Simulation summary

1. H2 adsorbate on Al-terminated Al3Ta(110) bearing 10.0 C atoms nm⁻², 1.4 nm² cell: rev-vdW-DF2 (remark: the surface itself rearranges; the layer rearranges into a lower form than its reference; may include a further rebuilding of the surface) ΔWF on adsorption -0.02 eV, largest harmonic frequency of the adsorbed species 4271 cm^-1
2. SrTiO3 (Pm-3m), cleavage on the (110) plane, cubic perovskite structure, a cut that shares one atomic plane's atoms between the two sides, with O outermost on both sides: DFT-r2SCAN (remark: in r2SCAN the structure is unstable, or nearly so, even before it's strained; this cut was chosen for its relaxed work, and a flat one may break fewer bonds; on a k-mesh that may miss the band edges) calculated bandgap at a rigid opening displacement of 0.15 Å 2.18 eV, calculated bandgap at a rigid opening displacement of 0.3 Å 1.96 eV, calculated bandgap at a rigid opening displacement of 0.45 Å 1.75 eV, calculated bandgap at a rigid opening displacement of 0.55 Å 1.66 eV, calculated bandgap at a rigid opening displacement of 0.6 Å 1.63 eV, calculated bandgap at a rigid opening displacement of 0.8 Å 1.58 eV
3. uncovered (111) face of iridium, band of the bend of IrH bonded to 9 Ir (the higher in wavenumber of 2 such; one mode per cell) at the reacting site before the step Br* + H* → HBr (earlier: HBr dissociates at a bond to H), 1.0 nm² cell: r2SCAN+rVV10 (remark: not checked against measurements) infrared intensity I⊥ (per cell, field perpendicular to the surface plane) 0.2 km/mol
4. m-HfO2, Ti_Hf–N_i center, net spin 1 μB at charge 0 and 0 μB at charge -1: DD-r2SCAN (remark: one charge is never the lowest (negative U); such values missed their lab check) emission FWHM at 0 K for electron capture in charge state 0 0.58 eV
5. rutile GeO2 (P42/mnm), Ir on Ge's site, charge +1, spin 1, about D2h symmetry, nucleus: Ge with 6 O at 1.87 to 1.95 Å, 3.47 Å from the atom with the most spin, mean of 4 alike: PBEsol on HSE06 geometries ⁷³Ge quadrupolar coupling constant 17.4 MHz, Voronoi spin population of the atom -0.001 electrons
6. bixbyite In2O3 (Ia-3, No. 206), C_O defect, charge +3, spin 1/2, about C1 symmetry, nucleus: O with 4 In at 2.16 to 2.24 Å, 3.35 Å from the atom with the most spin: DD-PBE0 on HSE06 geometries (remark: this charge is never the stable one) ¹⁷O isotropic hyperfine coupling constant -52.8 MHz, anisotropic part b of the ¹⁷O hyperfine interaction (A∥ = a_iso + 2b) -8.11 MHz, quadrupolar coupling constant χ of oxygen-17 1.58 MHz, Voronoi spin population of the atom 0.061 electrons
7. the gas-phase oxidative addition MoI4 + Si2H6 → Mo(SiH3)2I4: ωB97X-D3(BJ) (ωB97X-V for some structures) (remark: spin-contaminated) relative entropy ΔS of the singlet TS in step 1 of 2 at 298 K and 1 bar (separated reactants as zero) -179.8 J/(mol K), vibrational zero-point term in H(TS) − H(separated reactants) for elementary step 1 of 2 along the singlet route 6.3 kJ mol⁻¹
8. bare monoclinic WO3 (001) slab, band of the symmetric Mo-O stretch of O bonded to Mo and W (one mode per cell) at the reacting site after the step MoO2Cl2 → MoO2Cl* + Cl*, 1.1 nm² cell: rev-vdW-DF2 (remark: not checked against measurements; the product may have lower forms) infrared intensity I⊥ (per cell, field perpendicular to the surface plane) 150 km/mol
9. Nb(110) at a terrace loading of 0.8 F/nm², etch step *NbF4 + *F → NbF5(g) (the Nb is an adatom, and takes F from the terrace), 1.23 nm² cell: rev-vdW-DF2//r2SCAN+rVV10 (remark: not checked against measurements; the product is barely a minimum) ΔE_rxn (to adsorbed products) 0.73 eV, desorption energy (E_des) of the gas-phase product 2.65 eV
10. hydroxylated α-cristobalite SiO2(101) (single silanols, 4.9 OH/nm²), band of the Si-O stretch of O bonded to Mg and Si (the lower in wavenumber of 2 such; one mode per cell) at the reacting site before the step Mg-O-H* + HfCl4 → Mg-O-HfCl3* + HCl (earlier: MgCp2 binds at O-H and loses Cp as CpH, then H2O replaces the grafted group's Cp with OH, releasing CpH), 1.6 nm² cell: rev-vdW-DF2 (remark: other bonds also changed, which the equation doesn't show) bond length averaged over the stretching bonds 1.594 Å
11. ZnTe, Ir_Zn defect: DD-RSH-CAM (remark: spin-orbit coupling matters here, and is left out; less sure for a partly filled d or f shell; a charge may not be stable) (+1/+2) defect level above the top of the valence band 0.06 eV, (+1/+2) defect level below the bottom of the conduction band 2.75 eV, (−2/−1) defect level above the top of the valence band 2.69 eV, (−2/−1) defect level below the bottom of the conduction band 0.12 eV
12. LaF3(0001) surface, ligand transfer F* + AlCl(CH3)2 → CH3* + AlFCl(CH3), which hands CH3 to a top La atom (originally bonded to 9 F; already with 1 CH3 in place of as many F), 1.33 nm² cell: transition-state theory on rev-vdW-DF2//r2SCAN+rVV10 (remark: r2SCAN+rVV10 missed its lab check on barriers; a higher saddle may lie on the way; a lower path may exist; the products lie above the transition state) log10 of the rate of passing over the activation barrier in s⁻¹ per available site, gas reactant at 1 Torr, 350 °C -5.7, log10 of the rate coefficient in s⁻¹ for crossing the activation barrier from the adsorbed state, 150 °C -11.9, log10 of the rate coefficient in s⁻¹ for crossing the activation barrier from the adsorbed state, 250 °C -7.2, log10 of the rate coefficient in s⁻¹ for crossing the activation barrier from the adsorbed state, 350 °C -4.0
13. a shorted capacitor of tetragonal (P4mm) PbTiO3 (001) on SrO-ended SrRuO3(001) and under SrO-ended SrVO3(001), 17 cation planes thick, ending in TiO2, cubic perovskite SrRuO3 and cubic perovskite SrVO3 strained to fit the film, abrupt single-domain model, polarized away from the top interface: r2SCAN+rVV10 (remark: not checked against measurements) strain normal to the interface at the film's mid-thickness, taking bulk with the same in-plane lattice as zero -3.3 %, bulk ⟨Δz⟩ (mean out-of-plane polar cation–anion offset) 0.41 Å
14. TiN(001)/monoclinic ZrO2(010)/TiN(001) capacitor with excess oxygen (5.5 atoms/nm²), added O atom (bonded to 5 Ti at 2.07 to 2.31 Å; in the electrode's outer plane) at O on N's site (in the electrode's outer plane) in a stack: PBEsol ΔSCF on r2SCAN geometries (remark: atoms' shifts narrowly missed their lab check; one small model of the interface; the shift's zero is unsure by a few tenths of an eV) O 1s binding energy minus its mean over atoms 3 to 5.5 Å from the metal in monoclinic ZrO2(010) without the defect 0.02 eV, O 1s binding energy shift due to initial-state effects, taking as reference the mean line 3 to 5.5 Å from the metal in the defect-free monoclinic ZrO2(010) film 0.78 eV, final-state part of the O 1s CLS vs. the mean line in pristine m-ZrO2(010) at 3–5.5 Å from the metal -0.76 eV
15. P21/c monoclinic phase of ZrO2 with Si dopants on 3.12% of cation sites and Ti co-dopants on 3.12%, stress-free, one quasi-random Zr30SiTiO64 cell: DFT-PBEsol (remark: not checked against measurements; the polar phase is strongly distorted) energy difference from the polar Pca2_1 phase, E − E(Pca2_1) -50.5 meV per formula unit
16. m-ZrO2(-111) with a fluorinated surface holding 18.0 F atoms per nm², etch step *ZrF4 + HCl(g) → *ZrF4-Cl + H (on 1 O), where Cl is shared with Zr (HCl splitting its H-Cl bond), at a site with one Zr that starts bonded to O at 1.97, O at 1.99, O at 2.24, F at 2.02, F at 2.07, F at 2.16 and F at 2.36 Å, 1.33 nm² cell: HSE06-D3(BJ)//r2SCAN+rVV10 (remark: the surface is metastable, as it has a lower form) calculated HOMO–LUMO gap of the thin slab before the step, including surface states 5.85 eV, energy of the highest occupied state of the initial slab, referenced to vacuum -10.49 eV, E_LUMO − E_vac of the slab before reaction -4.64 eV
17. the reaction CH2CHCH(CH2)O* + O* → CH2CCH(CH2)O* + OH* on Rh(100): harmonic transition-state theory on optB88-vdW//rev-vdW-DF2 (remark: the same calculation in rev-vdW-DF2 missed its lab check on barriers) base-10 logarithm of the per-site forward rate constant in s⁻¹ at 200 °C and unit coverages 0.2, base-10 logarithm of the per-site forward rate constant in s⁻¹ at 300 °C and unit coverages 2.4, base-10 logarithm of the per-site forward rate constant in s⁻¹ at 400 °C and unit coverages 3.9, lg(k_rev/s⁻¹) at 300 °C, site-normalised, unit coverages 4.2
18. the reaction CH3CH2I* → C2H5* + I* on Mo(110) precovered with 2.9 (CH3)3CN per nm², 1.75 nm² cell: RPBE//rev-vdW-DF2 (remark: the clean surface's cell may differ in width) ETS(covered) − ETS(clean), both relative to the gas phase 1.31 eV
19. a-In-Ga-O (cation ratio In:Ga = 1:1), 36 In atoms, defect-free, quenched sample 6: DFT-r2SCAN (remark: not checked against measurements; a learned potential made the glass) σ of the initial-state In 1s CLS over atoms 0.28 eV, minimum initial-state In 1s binding energy shift relative to the mean -0.67 eV, maximum initial-state In 1s CLS (site BE minus the atoms' mean BE) 0.57 eV
20. Al(hfac)(CH3)2 adsorbed on Al/Cu-terminated η2-CuAl(001) (axes b < c < a), hfac: hexafluoroacetylacetonate: rev-vdW-DF2 (remark: this method missed its lab check) binding energy to the surface (negative if bound) -2.78 eV, formation energy E_f with respect to solid aluminum and gaseous CH4, H2O, HF and H2 6.38 eV
21. zinc at the coincidence-lattice interface of molybdenum (110) with the titanium-terminated (111) face of TiN, one solute atom per 0.98 nm², matched at 14:13 surface cells, rotated by 0.8°, TiN strained by 0.2% and -2.7%: DFT-r2SCAN (remark: not checked against measurements; an idealized interface, with no sites tried inside the TiN) free-surface segregation energy in molybdenum, solute on the Mo fracture surface, referenced to a bulk substitutional site (negative if bound) -1.01 eV
22. the gas-phase protolysis Mo(CH3O)2Cl3 + CH3OH → Mo(CH3O)3Cl2 + HCl: ωB97X-D3(BJ) R_Mo–Cl (reacting bond in reactant 1) 2.24 Å, Mayer bond order (MBO) of the reactive Mo–Cl bond in the first reactant 1.12, Mo Hirshfeld charge (first reactant) 0.78 e, length of the reacting H–O bond in the second reactant 0.96 Å, Mayer bond order of the second reactant's reacting hydrogen–oxygen bond 0.98
23. bilayer of α-In2Se3-type Al2Se3 (fourfold side down) in AbBcA AcCbA stacking, sites lettered from the bottom, anions in capitals: HSE06-D3(BJ) on r2SCAN+rVV10 geometries (remark: not checked against measurements; sensitive to the layer spacing, which this method didn't relax) E − E(AbBcA BaAcB) 106.05 meV per unit cell
24. gas-phase reaction Hf(MeCp)2(CH3)2 + SiH(NH2)3 → HfH(MeCp)2(CH3) + Si(CH3)(NH2)3, second reactant: a molecular model of a hydride on nitride; surface modeled: silicon nitride: ωB97X-D3(BJ) Δ‡S at 298 K and 1 bar (singlet PES, referenced to separated reactants) -226.5 J/(mol K), ZPE contribution to ΔH‡ relative to the separated reactants on the singlet surface 14.9 kJ mol⁻¹
25. amorphous Ga-Zn oxide (Ga:Zn = 1:1), Ga atom (bonded to 4 O; 3.50 Å from the defect) at an O vacancy holding one H (charge -1; as H on metal; the missing O was bonded to 2 Ga and 1 Zn; nearest metals Ga at 1.7 Å, Ga at 2.0 Å, Zn at 2.2 Å, Ga at 3.6 Å and Ga at 3.6 Å): HSE06 on r2SCAN geometries (remark: such values missed their lab check; a learned potential made the glass; metals trap two of the electrons) ⁷¹Ga QCC (C_Q) -16.3 MHz
26. gaseous RuF2(NH2), name: amidodifluororuthenium: binary-encounter-Bethe (BEB) theory on G0W0 levels//ωB97X-D3(BJ) (remark: not checked against measurements; a ground state's spin is unsure) total electron-impact ionization cross section Q_ion(70 eV) 10.6 Å², total electron-impact ionization cross section Q_ion(100 eV) 10.9 Å², total electron-impact ionization cross section Q_ion(200 eV) 9.42 Å², total electron-impact ionization cross section Q_ion(500 eV) 5.95 Å², total electron-impact ionization cross section Q_ion(1000 eV) 3.72 Å²
27. a free-standing (100) film of 6 cation layers cut from α-PbO2-type (Pbcn) TiO2, indexed on a 4.5 × 5.5 × 4.9 Å cell, with 1 HF taken up on each face per 27 Å² cell: r2SCAN+rVV10 (remark: not checked against measurements) interlayer spacing between cation layers 1 and 2 (numbered from the surface, averaged over both faces) 2.272 Å, interlayer spacing between cation layers 2 and 3 (numbered from the surface, averaged over both faces) 2.261 Å, interlayer spacing between cation layers 3 and 4 (numbered from the surface, averaged over both faces) 2.265 Å
28. the gas-phase oxidative addition Ru(C2H5)Cp(CO) + HF → RuH(C2H5)CpF(CO): transition-state theory with Eckart tunneling on r2SCAN-D4//ωB97X-D3(BJ) (remark: the same calculation in ωB97M-V missed its lab check on rates; part of the path wasn't followed, so the barrier may be higher; may be far slower at low pressure) log₁₀[k∞(100 °C)/(cm³ molec⁻¹ s⁻¹)] -20.8, log₁₀[k∞(200 °C)/(cm³ molec⁻¹ s⁻¹)] -19.1, log₁₀[k∞(300 °C)/(cm³ molec⁻¹ s⁻¹)] -18.0, log₁₀[k∞(400 °C)/(cm³ molec⁻¹ s⁻¹)] -17.2
29. a-In-Ga-O (cation ratio In:Ga = 2:1), O atom (bonded to 3 In and 1 Ga; 3.29 Å from the defect) at an O vacancy (charge +2; the missing O was bonded to 3 In and 1 Ga; nearest metals In at 2.4 Å, Ga at 2.5 Å, In at 2.5 Å, In at 2.6 Å and Ga at 3.3 Å): HSE06 on r2SCAN geometries (remark: such values missed their lab check; a learned potential made the glass; includes a lasting rearrangement of the glass) oxygen-17 quadrupolar coupling C_Q 3.66 MHz
30. RuO4 on clean Pd(111), coverage 0.95 per nm², intact: rev-vdW-DF2 length of the shortest adsorbate-to-surface O-Pd bond 2.05 Å
31. rs-ZnS with 16.7 cation% Mg, stress-free, one quasi-random Zn40Mg8S48 cell: r2SCAN+rVV10 mean atomic charge of Zn from Bader analysis 1.05 e, mean atomic charge of Mg from Bader analysis 1.70 e, mean atomic charge of S from Bader analysis -1.16 e
32. a 5-atom Ti cluster on β-Si3N4(10-10) with 4.5 NH2 and 4.5 NH per nm², lowest heaped or upright form: r2SCAN+rVV10 minimum intra-cluster Ti-Ti bond length 2.46 Å, closest contact with a surface N atom 2.13 Å, total Hirshfeld spin moment of the cluster 2.1 μB, energy to detach the cluster from the support with its shape held frozen (positive if bound) 4.33 eV